Calculated properties

r2SCAN on HSE06 geometries gives a Mg substitutional on Sn in rutile tin dioxide (P4<sub>2</sub>/mnm, no. 136) (charge +1, spin 3/2, about Cs symmetry, nucleus: Sn with 6 O at 2.02 to 2.20 Å, 2.2 Å from the atom with the most spin, mean of 2 alike) (remark: a lower, rearranged state exists; the ground state is unsure) a ∫(ρ↑ − ρ↓) dV over the atom's Voronoi cell of -0.008 electrons.
r2SCAN gives an O atom (bonded to 3 Ga at 1.91 to 1.95 Å) in Ga<sub>2</sub>O<sub>3</sub> with an amorphous structure (defect-free, quenched sample 3) (remark: such values missed their lab check; a learned potential made the glass; the sign means little, as η is near 1) a ¹⁷O quadrupole coupling constant (C_Q) of 4.08 MHz and an EFG asymmetry parameter η of 0.93.
rev-vdW-DF2 predicts that CO* on Rh(111) (1.01 nm² cell) has a mean adsorption energy per adsorbate at 12.9 per nm² (negative values mean binding) of -1.78 eV and a mean adsorption energy per adsorbate at 15.9 per nm² (negative values mean binding) of -1.42 eV.
transition-state theory on optB88-vdW//r2SCAN+rVV10 gives the reaction HfCp(NMe2)3 → C11H22HfN3* + H* (by C-H scission; HfCp(NMe2)3 = (cyclopentadienyl)tris(dimethylamido)hafnium) at a full inhibitor layer of butylamine (bound by BuNH2 → C4H10N* + ½ H2; 6.1 per nm²), less one molecule per cell, on pristine W(110) (1.48 nm² cell, gas at 10 Pa) (remark: not checked against measurements; from a constrained structure, not a true saddle; the inhibitors move aside, over an unknown barrier; with estimated vibrations) an activation energy for reaction out of the adsorbed state from the Arrhenius equation at 250 °C of 5.76 eV, a decadic logarithm of the rate coefficient in s⁻¹ for reaction out of the adsorbed state at 250 °C of -47.3 and a base-10 logarithm of the reactive sticking coefficient, 250 °C of -58.3.
rev-vdW-DF2 predicts that Mo(110) with adsorbed MoCl<sub>3</sub> (remark: some starts fell apart, so it may be short-lived) has a minimum Mo(ads)-Mo(surf) bond distance of 2.41 Å, a closest Cl(ads)–Mo(surf) contact of 2.50 Å and a longest molybdenum-chlorine bond length in the adsorbate of 2.52 Å.
r2SCAN+rVV10 predicts that MoCl5 adsorbed on a full inhibitor layer of butanethiol (bound by BuSH → C4H9S* + ½ H2; 5.7 per nm²) on bare Ru(0001) (1.57 nm² cell) (remark: not checked against measurements; the adsorbed precursor is ionized, so this holds only at about one per cell) has an adsorption energy for molecular (undissociated) adsorption, negative if favorable of -1.62 eV.
HSE06-D3(BJ)//r2SCAN+rVV10 predicts that the reaction Si-H* + Hf(NMe2)4 → Si-Hf(NMe2)3* + HNMe2 (Hf(NMe2)4 = tetrakis(dimethylamido)hafnium) on Si0.5Ge0.5(100)-(2×1), with one H on each dimer atom (1.22 nm² cell) (remark: r2SCAN+rVV10 missed its lab check on barriers; a lower path may exist; one random arrangement of the alloy) has a barrier height measured from the adsorbed state of 0.54 eV and an E<sub>TS</sub> relative to the separated reactants of -0.30 eV.
r2SCAN-D4//ωB97X-D3(BJ) gives the gas-phase dissociative ionization e⁻ + Mo(tBu)F5 → MoF5 + tBu⁺ + 2 e⁻ (remark: not checked against measurements) a thermodynamic threshold (T = 0 K) of 7.88 eV.
PBEsol predicts that B_i at the pure screw dislocation, b = (1/2)⟨111⟩, in cubic Ta (tantalum) (Im-3m, no. 229) (Burgers vector 1/2⟨111⟩, line along ⟨111⟩, one defect per 8.5 Å of line) has a nearest-neighbor distance of B in the bulk of 2.09 Å and a Löwdin partial charge of B in bulk material of -0.80 e.
HSE06 + one-dimensional multiphonon theory gives a Ta substitutional on Hf in ferroelectric orthorhombic hafnium oxide (net spin 1 μB at charge -2 and 0 μB at charge -3, in a metastable form at charge -3) (remark: one charge is never the lowest (negative U); such values missed their lab check badly, and real capture can be far faster) a direct multiphonon electron capture cross-section at 300 K, charge state -2 of 1.2e-18 cm², a direct multiphonon electron capture cross-section at 150 K, charge state -2 of 6.2e-20 cm², a direct multiphonon electron capture cross-section at 450 K, charge state -2 of 4.9e-18 cm², a nonradiative electron capture coefficient at 300 K, direct multiphonon emission, for a center initially in charge state -2 of 9.8e-12 cm³/s and an activation energy of the electron capture cross-section near 300 K, charge state -2 of 0.10 eV.
r2SCAN gives an In atom (bonded to 5 O; 3.63 Å from the defect) at interstitial H (charge -1; as a hydroxyl; nearest metals Zn at 2.5 Å, Zn at 2.5 Å, Zn at 3.2 Å, Ga at 3.6 Å and In at 3.6 Å) in amorphous InGaZnO4 of low density (4.75 g/cm³) (remark: not checked against measurements; a learned potential made the glass; metals trap two of the electrons, and in HSE06 such forms are almost never as stable as charge +1; without the cell's charged background, about 0.2 eV higher per unit of positive charge; with the core hole its sign may differ) an In 1s XPS binding energy shift (initial-state approximation) referenced to the mean of all In sites in the defect-free film of -0.14 eV and an In 1s binding energy shift in the initial-state approximation, relative to the same atom without the defect of -0.05 eV.
PBE0-D3(BJ)//ωB97X-D3(BJ) gives the gas-phase dissociation PMe2 → PMe + CH3 (remark: not checked against measurements) a dissociation energy at 0 K of 2.88 eV.
PBEsol predicts that the Σ67(337)[1-10] symmetric tilt grain boundary of fcc Au (remark: not checked against measurements; a lower structure may exist; the work of separation may be too high; may not be converged; may depend on the cell's size) has an interfacial work of separation of 1.99 J/m2.
r2SCAN predicts that an O atom (bonded to 2 In and 1 Ga; to 2 In, 1 Ga and 1 Zn without the defect; 3.02 Å from the defect) at interstitial H (charge +1; as a hydroxyl; nearest metals Zn at 2.6 Å, In at 2.8 Å, Zn at 2.8 Å, In at 2.9 Å and Ga at 3.0 Å) in amorphous phase of In-Ga-Zn-O with 5:1:3 cation stoichiometry (remark: not checked against measurements; a learned potential made the glass; includes a lasting rearrangement of the glass; without the cell's charged background, about 0.2 eV higher per unit of positive charge; with the core hole its sign may differ) has an O 1s XPS binding energy shift (initial-state approximation) referenced to the mean of all O sites in the defect-free film of 0.07 eV and an O 1s binding energy shift in the initial-state approximation, relative to the same atom without the defect of -0.73 eV.
rev-vdW-DF2//r2SCAN+rVV10 gives AlCl3/hexagonal La2O3(0001) (clean) (non-dissociative adsorption, θ = 0.83 nm⁻²) (remark: not checked against measurements) an E(adsorbate/surface) − E(surface) − ½E(Al<sub>2</sub>Cl<sub>6</sub>) of -2.54 eV.
r2SCAN-D4//PBE0-D3(BJ) predicts that the gas-phase reaction BF2Cl → BFCl + F (remark: not checked against measurements) has a bond dissociation enthalpy at 298 K of 684.6 kJ mol⁻¹.